compound & symmetry & theory & excess enthalpy over a mechanical mixture of Immm TiRu3O8 and Immm TiGe3O8 [meV per atom] \\
\hline
Ge2 O8 Ru1 Ti1 & Imm2 & PBE & 19.72 \\